{"compound": "SiMe3(NMe2) adsorbed on β-Si3N4(0001) with 6.0 F and 6.0 NH per nm²", "system": "coverage 0.67 per nm², intact", "method": "CCSD(T)-corrected RPA+rSE//r2SCAN+rVV10", "remark": "not checked against measurements", "adsorption energy (negative if bound) [eV]": -0.43}
{"compound": "substrate-free MoS2 monolayer with sulfur vacancies on 1/16 of its top-face S sites and adsorbed ClF3", "system": "coverage 0.72 per nm², intact", "method": "rev-vdW-DF2//r2SCAN+rVV10", "remark": "not checked against measurements; at best metastable, as a reacted form is lower in r2SCAN+rVV10", "adsorption energy (negative if bound) [eV]": -0.41}
{"compound": "BMe3 adsorbed on bare NiSi(010), in the setting Pnma, whose b is the shortest axis", "system": "coverage 0.89 per nm², intact", "method": "rev-vdW-DF2", "remark": "not checked against measurements; may include a relaxation of the slab itself; the thin slab distorts; the surface is metastable, as it has a lower form", "adsorption energy (negative if bound) [eV]": -0.45}
{"compound": "Hf(OiPr)4 adsorbed on bare Mo(110)", "system": "coverage 0.65 per nm², intact", "method": "rev-vdW-DF2", "remark": "the same calculation in r2SCAN+rVV10 missed its lab check; counts from the monomer, though the vapour can be largely dimers", "adsorption energy (negative if bound) [eV]": -3.18}
{"compound": "C2H6 on a fluorinated rutile TiO2(110) slab with 5.2 terminal and 5.2 bridging F per square nanometre", "system": "coverage 0.87 per nm², intact", "method": "rev-vdW-DF2//r2SCAN+rVV10", "remark": "not checked against measurements; depends on the slab's thickness; the surface is metastable, as it has a lower form", "adsorption energy (negative if bound) [eV]": -0.17}
{"compound": "H2O adsorbed on bare InAs(110)", "system": "coverage 0.64 per nm², intact", "method": "r2SCAN+rVV10", "remark": "this method missed its lab check", "adsorption energy (negative if bound) [eV]": -0.88}
{"compound": "AlI3 adsorbed on the bare (111) facet of Cu", "system": "coverage 1.14 per nm², intact", "method": "vdW-DF2", "remark": "the same calculation in r2SCAN+rVV10 missed its lab check; partly dissociated, with a bond stretched by over 18%; counts from the monomer, though the vapour can be largely dimers", "adsorption energy (negative if bound) [eV]": -1.24}
{"compound": "Si(OEt)4 adsorbed on bare monoclinic HfO2(-111)", "system": "coverage 0.76 per nm², intact", "method": "r2SCAN+rVV10", "remark": "not checked against measurements", "adsorption energy (negative if bound) [eV]": -3.37}
{"compound": "H2O adsorbed on GaN(0001), with OH on three in four of the top Ga atoms and H2O on the rest", "system": "coverage 0.95 per nm², intact", "method": "HSE06-D3//r2SCAN+rVV10", "remark": "not checked against measurements; the slab has an unscreened polarization field; the surface is metastable, as it has a lower form; a bond of the surface opens", "adsorption energy (negative if bound) [eV]": -0.77}
{"compound": "SF6 on the clean bixbyite In2O3(111) surface", "system": "coverage 0.56 per nm², intact", "method": "RPBE-D3//r2SCAN+rVV10", "remark": "not checked against measurements", "adsorption energy (negative if bound) [eV]": -0.26}
{"compound": "CoCp(CO)2 adsorbed on amorphous InGaZnO4 with 6.9 OH per nm²", "system": "coverage 0.86 per nm², intact", "method": "RPBE-D3//r2SCAN+rVV10", "remark": "not checked against measurements; one small patch, and a learned potential made the glass; the surface is metastable, as it has a lower form", "adsorption energy (negative if bound) [eV]": -0.81}
{"compound": "hexafluoroacetylacetone (enol) adsorbed on amorphous SiO2 with 4.1 Si-CH3 per nm²", "system": "coverage 0.69 per nm², intact", "method": "ωB97M-V//r2SCAN+rVV10", "remark": "not checked against measurements; one small patch, and a learned potential made the glass; at best metastable, as a reacted form is lower in r2SCAN+rVV10", "adsorption energy (negative if bound) [eV]": -0.78}
{"compound": "ethanol/Pt(111) adsorption system with a clean substrate surface", "system": "coverage 0.94 per nm², intact", "method": "rev-vdW-DF2", "remark": "the same calculation in r2SCAN+rVV10 missed its lab check", "adsorption energy (negative if bound) [eV]": -0.66}
{"compound": "Ti(OiPr)4 adsorbed on hydroxylated monoclinic ZrO2(-111), with 4.5 bridging OH per nm²", "system": "coverage 0.56 per nm², intact", "method": "rev-vdW-DF2//r2SCAN+rVV10", "remark": "not checked against measurements; a bond of the surface opens", "adsorption energy (negative if bound) [eV]": -2.60}
{"compound": "CO on the Si-terminated (111) surface of CoSi2 precovered with 8.1 O/nm²", "system": "1.12 nm² cell", "method": "optB88-vdW//rev-vdW-DF2", "remark": "the same calculation in rev-vdW-DF2 missed its lab check on clean surfaces; the surface itself rearranges; the layer rearranges into a lower form than its reference; the layer has a lower arrangement that the search missed; the search may have missed a lower arrangement of the layer; may include a further rebuilding of the surface", "adsorption energy (negative if bound) [eV]": -1.13, "change in adsorption energy from the clean surface (positive if weaker) [eV]": 0.31}
{"compound": "Ru(acac)3 adsorbed on Ru(0001) precovered with 0.6 acac per nm²", "system": "1.59 nm² cell, acac: acetylacetonate", "method": "RPBE//rev-vdW-DF2", "remark": "the same calculation in rev-vdW-DF2 missed its lab check on clean surfaces", "adsorption energy (negative if bound) [eV]": 1.34, "change in adsorption energy from the clean surface (positive if weaker) [eV]": 0.28}
{"compound": "Hf(NMe2)4 adsorbed on bare MgO(100)", "system": "coverage 0.71 per nm², intact", "method": "rev-vdW-DF2//r2SCAN+rVV10", "remark": "not checked against measurements", "adsorption energy (negative if bound) [eV]": -1.40}
{"compound": "NiCp2 adsorbed on amorphous Al2O3 with 7.2 OH per nm²", "system": "coverage 0.90 per nm², intact", "method": "RPBE-D3//r2SCAN+rVV10", "remark": "not checked against measurements; one small patch, and a learned potential made the glass; the surface is metastable, as it has a lower form", "adsorption energy (negative if bound) [eV]": -0.86}
{"compound": "RhCl(CO)2 adsorbed on Rh(111) precovered with 6.0 Cl per nm²", "system": "1.01 nm² cell", "method": "RPBE//rev-vdW-DF2", "remark": "the same calculation in rev-vdW-DF2 missed its lab check on clean surfaces; an adsorbed state may be short-lived", "adsorption energy (negative if bound) [eV]": -0.49, "change in adsorption energy from the clean surface (positive if weaker) [eV]": 1.43}
{"compound": "pyridine adsorbed on bare Cu2O(111)", "system": "coverage 0.81 per nm², intact", "method": "ωB97M-V//r2SCAN+rVV10", "adsorption energy (negative if bound) [eV]": -1.92}
{"compound": "HI adsorbed on Si-terminated ZrSi2(021) (axes c < a < b)", "method": "r2SCAN+rVV10//rev-vdW-DF2", "remark": "the same calculation in rev-vdW-DF2 missed its lab check", "adsorption energy (negative if bound) [eV]": -0.47}
{"compound": "SiMe3Cl adsorbed on hydroxylated hexagonal La2O3(0001), with 10.0 OH per nm²", "system": "coverage 0.83 per nm², intact", "method": "rev-vdW-DF2//r2SCAN+rVV10", "remark": "not checked against measurements; one of several forms of this termination; the surface is metastable, as it has a lower form; at best metastable, as a reacted form is lower in r2SCAN+rVV10", "adsorption energy (negative if bound) [eV]": -0.51}
{"compound": "AlMe3 adsorbed on TiN(111), with a full layer of O in the places of the next N", "system": "coverage 1.08 per nm², intact", "method": "r2SCAN+rVV10", "remark": "not checked against measurements; an idealized termination; counts from the monomer, though the vapour can be largely dimers; at best metastable, as a reacted form is lower in r2SCAN+rVV10; a bond of the surface opens", "adsorption energy (negative if bound) [eV]": -1.10}
{"compound": "adsorbed CH4 on a-Si2N2O with coverages of 1.7 nm⁻² NH2, 3.4 nm⁻² OH and 3.4 nm⁻² NH", "system": "coverage 0.85 per nm², intact", "method": "HSE06-D3//r2SCAN+rVV10", "remark": "not checked against measurements; one small patch, and a learned potential made the glass; the surface is metastable, as it has a lower form", "adsorption energy (negative if bound) [eV]": -0.23}
{"compound": "atomic Cl adsorbed on Si-terminated HfSi(210) (axes b < c < a)", "method": "RPBE//rev-vdW-DF2", "remark": "the same calculation in rev-vdW-DF2 missed its lab check", "adsorption energy (negative if bound) [eV]": -3.65, "formation energy (against HCl(g) and H2(g)) [eV]": -1.45}
{"compound": "iPrOH adsorbed on bare Co(0001)", "system": "coverage 1.19 per nm², intact", "method": "r2SCAN+rVV10", "remark": "this method missed its lab check", "adsorption energy (negative if bound) [eV]": -0.84}
{"compound": "N2 adsorbed on Ru/Si-terminated CsCl-type RuSi(110)", "method": "rev-vdW-DF2", "remark": "this method missed its lab check", "adsorption energy (negative if bound) [eV]": -0.55, "formation energy (against NH3(g) and H2(g)) [eV]": 1.14}
{"compound": "HNEtMe adsorbed on bare Ir(111)", "system": "coverage 0.98 per nm², intact", "method": "vdW-DF2", "remark": "the same calculation in r2SCAN+rVV10 missed its lab check", "adsorption energy (negative if bound) [eV]": -1.09}
{"compound": "N2O on the Si0.5Ge0.5(100) surface bearing OH on Si and H on Ge of every dimer in the alternate-side configuration", "system": "coverage 0.82 per nm², intact", "method": "r2SCAN+rVV10", "remark": "not checked against measurements; one random arrangement of the alloy; at best metastable, as a reacted form is lower in r2SCAN+rVV10", "adsorption energy (negative if bound) [eV]": -0.29}
{"compound": "CO adsorbed on Co/Si-terminated CoSi(100) precovered with 8.5 SiCl per nm²", "system": "1.17 nm² cell", "method": "optB88-vdW//rev-vdW-DF2", "remark": "the same calculation in rev-vdW-DF2 missed its lab check on clean surfaces; the layer rearranges into a higher form than its reference, and a lower one may exist; the search may have missed a lower arrangement of the layer", "adsorption energy (negative if bound) [eV]": -1.26, "change in adsorption energy from the clean surface (positive if weaker) [eV]": 0.79}
{"compound": "SiCl2 adsorption on Si(100)-2×1 with a single H on each atom of every dimer", "system": "coverage 0.85 per nm², intact", "method": "HSE06-D3//r2SCAN+rVV10", "remark": "not checked against measurements; at best metastable, as a reacted form is lower in r2SCAN+rVV10", "adsorption energy (negative if bound) [eV]": -0.94}
{"compound": "MoF6/wurtzite ZnO(10-10) adsorption system, fluorinated surface with 11.9 fluorine atoms/nm²", "system": "coverage 0.75 per nm², intact", "method": "RPBE-D3//r2SCAN+rVV10", "remark": "not checked against measurements; partly dissociated, with a bond stretched by over 18%; the surface is metastable, as it has a lower form; at best metastable, as a reacted form is lower in r2SCAN+rVV10; a bond of the surface opens", "adsorption energy (negative if bound) [eV]": -0.02}